DFT results

With WC, we obtain for NbYBe2Si2 (space group No. 164) an electronic density of states near the Fermi level (within about 0.4 eV) of 0.242 states/eV per atom.
With PBE+D3(BJ), we obtain for an atomically thin sheet of AlInO3 (bilayer, 180° twist, O above subsurface O) (remark: doubtful) a vacuum work function of 7.92 eV.
Calculations on an atomically thin sheet of Bi2S3 with r²SCAN+D4 yield a calculated Eg (direct) of 1.769 eV.
Calculations on Sr2NbTiO6 (space group P4/mmm) with LDA (VWN) yield an electronic density of states near the Fermi level (within about 0.4 eV) of 0.190 states/eV per atom.
With DFT (PBE), we obtain for Ga2InScO6 (space group No. 187) (SL with (m, n) = (2, 2)) an average electron effective mass of 0.34 m₀.
Calculations on an atomically thin sheet of MoSe2 (2L, θ = 180°, Se atop Se) with PBE+D3(BJ) yield a valence band maximum below the vacuum level of 5.29 eV.
Calculations on an atomically thin sheet of NiBr2 (bilayer, 180° twist, Br above subsurface Br) with DFT-LDA yield a magnetic moment of 0.67 μ_B/atom.
With PET-OMat-S (machine-learned potential), we obtain for L21 TiMnCo2 a ΔEf of -0.30 eV per atom.
Calculations on GeSi2 (space group I41/amd) with DFT (PBE) yield a GH of 57.65 GPa, a polycrystalline Young's modulus (Hill) of 139.3 GPa, a single-crystal elastic constant C11 of 164.6 GPa, a single-crystal elastic constant C12 of 24.53 GPa, a single-crystal elastic constant C13 of 50.36 GPa and a single-crystal elastic constant C33 of 137.0 GPa.
With PET-OMAD-S (machine-learned potential), we obtain for ReVZr (space group No. 74) a GH of 43.18 GPa, a polycrystalline Young's modulus (Hill) of 120.0 GPa, a highest phonon frequency at q = 0 for the cell used in the calculation of 325.0 cm^-1, a VRH Poisson's ratio of 0.389, a longitudinal wave velocity of the polycrystalline aggregate of 4.652 km/s and an isotropic aggregate VS of 1.984 km/s.
With DFT (PBE), we obtain for RbKNb2O6 (space group Pma2) (2 + 2 superlattice) (remark: doubtful) a mh* (harmonic average over directions) of 1.665 m₀.
With PET-OMat-S (machine-learned potential), we obtain for MgVAsP (space group P-6m2) (2 + 2 superlattice) a GH of 38.67 GPa, a polycrystalline Young's modulus (Hill) of 101.3 GPa, a highest phonon frequency at q = 0 for the cell used in the calculation of 363.6 cm^-1, a VRH Poisson's ratio of 0.309, a longitudinal wave velocity of the polycrystalline aggregate of 5.628 km/s and an isotropic aggregate VS of 2.958 km/s.
Calculations on an atomically thin sheet of MgCl2 (parallel bilayer, Cl-on-Mg stacking) with PBE+D3(BJ) yield a lattice parameter a of 3.625 angstrom, a nearest-neighbor distance averaged over all atoms of 2.506 angstrom, a distance between the outermost atomic planes of 8.644 angstrom and a vertical separation of the two layer centers of 5.884 angstrom.
Calculations on an atomically thin sheet of CoO2 (2L, θ = 180°, O atop O) with DFT-LDA yield a magnetic moment of 0.28 μ_B/atom.
Calculations on Cu4CoNiSn2 (space group C2/m) (2 + 2 superlattice) with DFT-LDA yield a calculated energy band gap of 0.00 eV.
With LAK, we obtain for HfTiNb2N4 (space group P2/m) (remark: doubtful: it includes the strain energy of another functional's geometry) a ΔEf of -1.37 eV per atom.